GGA-PBEsol predicts that N_C in WC-type MoC (substituted fraction x = 1/18) has a N(E) within ~0.4 eV of EF of 0.200 states/eV per atom.